We ran r²SCAN+D3(BJ) on monoclinic As4 Ca4 Cd1 Zn1 (Cm) (remark: doubtful: it includes the strain energy of another functional's geometry) and found that its energy of mixing ΔE_mix (reference states: Ca2CdAs2 and Ca2ZnAs2, both in space group Cmc21) is 4.660 meV/atom.